DFT results

perovskite BaTiO3 with 2 Nd for Ba and 2 Al for Ti in 8 formula units, one quasi-random cell, stress-free; LDA (remark: not checked against measurements); energy of formation from the perovskites, 0.75 BaTiO$_{3}$ + 0.25 NdAlO$_{3}$ 158.1 meV per formula unit